Computed values

DFT-r2SCAN gives TaGa [P4/mmm] a formation enthalpy of -0.15 eV/atom.
DFT-r2SCAN predicts that a (11-2) slab of brannerite-type MgO6V2 [C2/m, No. 12] has an E_surf of 0.94 J/m^2.